Computed values

Formula  System  Theory  Remark  Result
hydroxylated α-cristobalite SiO$_2$(101) (single silanols, 4.9 OH/nm²)  S atom (in C7H12HfNS; bonded to H and Hf; accepting an H bond from O, donating an H bond to O) of the adsorbed product of the step O-Hf(C5H5)(NMe2)2* + H2S → O-Hf(C5H5)(NMe2)(SH)* + HNMe2 (earlier: HfCp(NMe2)3 binds at O-H and loses NMe2 as HNMe2), coverage 0.61 per nm²  HSE06 ΔSCF on r²SCAN+rVV10 geometries  its lab check passed, but had no case like this; the product may have lower forms  S 2p3/2 BE (vs. E$_{vac}$ of the adsorbate-free surface, one-point calibration to experiment) 167.90 eV
Ru(0001) with a quarter monolayer of atomic oxygen adsorbed at hcp hollows in a (2×2) arrangement  S atom (bonded to 2 H, and to Ru of the surface) of intact adsorbed H2S, coverage 0.99 per nm²  PBEsol ΔSCF on r²SCAN+rVV10 geometries  -  S 2p3/2 binding energy (referenced to the Fermi level, calibrated to one measured line) 163.69 eV
hydroxyl-covered monoclinic HfO$_2$(-111) with OH densities of 2.3 nm⁻² (terminal) and 2.3 nm⁻² (bridging)  S atom (in CH3O3S; bonded to 3 O and C) of reacted MeSO3H (split into CH3O3S (on Hf) and H (on O)), coverage 0.76 per nm²  PBEsol ΔSCF on r²SCAN+rVV10 geometries  its lab check passed, but had no case like this; other products may be lower  S 2p3/2 BE (vs. E$_{vac}$ of the adsorbate-free surface, one-point calibration to experiment) 173.04 eV
bare W(110) surface  S atom (bonded to 4 W of the surface) of reacted H2S (split into S (on W) and 2 × H (on W)), coverage 0.88 per nm²  PBEsol ΔSCF on r²SCAN+rVV10 geometries  its lab check passed, but had no case like this; other products may be lower  S 2p3/2 binding energy (referenced to the Fermi level, calibrated to one measured line) 162.02 eV
bare Cu(111) surface  S atom (bonded to 2 O, and to Cu of the surface) of intact adsorbed SO2, coverage 1.14 per nm²  r²SCAN ΔSCF on r²SCAN+rVV10 geometries  -  S 2p3/2 binding energy (referenced to the Fermi level, calibrated to one measured line) 164.00 eV
bare α-Al2O3(0001)  S atom (bonded to 2 H, and to Al of the surface; donating an H bond to O) of intact adsorbed H2S, coverage 0.73 per nm²  r²SCAN ΔSCF on r²SCAN+rVV10 geometries  its lab check passed, but had no case like this; at best metastable, as a reacted form is lower  S 2p3/2 BE (vs. E$_{vac}$ of the adsorbate-free surface, one-point calibration to experiment) 170.00 eV
0.25 ML O(fcc)/Ir(111)-(2×2)  S atom (bonded to 3 Ir of the surface) of adsorbed atomic S, coverage 0.98 per nm²  PBEsol ΔSCF on r²SCAN+rVV10 geometries  -  S 2p3/2 binding energy (referenced to the Fermi level, calibrated to one measured line) 162.16 eV
bare Si(100) p(2×2) surface with tilted dimers  S atom (bonded to 2 O) of intact adsorbed SO2, coverage 0.85 per nm²  r²SCAN ΔSCF on r²SCAN+rVV10 geometries  its lab check passed, but had no case like this; less sure, as electrons probably drifted into a level that the hole pulls down  S 2p3/2 BE (vs. E$_{vac}$ of the adsorbate-free surface, one-point calibration to experiment) 169.48 eV